First-principles data

formula  symmetry  system  functional  remark  result
Ga₁₉Pb₂N₉P₁₂  Cm, no. 8  middle one of the dopant pairs  HSE  -  calculated ε(lowest unoccupied) − ε(highest occupied) 0.017 eV
HfZrS2Te2  -  sheet  HSE  -  calculated ε(lowest unoccupied) − ε(highest occupied) 0.070 eV
lanthanum bismuth telluride LaBiTe  Pnma, no. 62  neutral Bi antisite on the Te site, simulation box of 24 atoms  GGA-PBEsol  -  calculated ε(lowest unoccupied) − ε(highest occupied) 0.000 eV
NiCuC4N4  -  neutral C vacancy in a sheet, 20-atom cell  r²SCAN  -  calculated ε(lowest unoccupied) − ε(highest occupied) 0.315 eV
HgZn₂SSe₂  P3m1, no. 156  Li replacing Hg, on 1 of 4 sublattice sites  r2SCAN50  -  calculated ε(lowest unoccupied) − ε(highest occupied) 0.000 eV
FeOBr  P2/c, no. 13  neutral Br vacancy defect, simulation box of 24 atoms  HSE  -  calculated ε(lowest unoccupied) − ε(highest occupied) 1.101 eV; total spin moment ms of the cell 1 μ_B; largest on-site spin moment 4.000 μ_B
lithium tin arsenide LiSnAs  R3̄m, no. 166  Ge replacing As, doped with 12.5% germanium  N12  -  calculated ε(lowest unoccupied) − ε(highest occupied) 0.000 eV
La₄MnOSe₆  P6₃mc, no. 186  Sr replacing La (site 1 of 2), on 1 of 8 sublattice sites  HSE  doubtful  calculated ε(lowest unoccupied) − ε(highest occupied) 0.000 eV
titanium bismuth iron oxide TiBi₂FeO₆  R3, no. 146  neutral O vacancy defect (4-fold site), simulation box of 30 atoms  r²SCAN  -  calculated ε(lowest unoccupied) − ε(highest occupied) 0.213 eV
bismuth selenide Bi₂Se₃  P1̄, no. 2  neutral Bi vacancy defect (site 2 of 2), simulation box of 30 atoms  HSE  -  calculated ε(lowest unoccupied) − ε(highest occupied) 0.000 eV
chalcopyrite CuInS₂  I4̄2d, no. 122  Nb replacing In, on 1 of 8 sublattice sites  r2SCAN+D3(BJ)-ATM  -  calculated ε(lowest unoccupied) − ε(highest occupied) 0.000 eV
YCd2BiO6  R3  neutral Cd vacancy (site 2 of 2), 30-atom cell  DD-r2SCANH  -  calculated ε(lowest unoccupied) − ε(highest occupied) 2.029 eV; total spin moment ms of the cell 2 μ_B; largest on-site spin moment 0.631 μ_B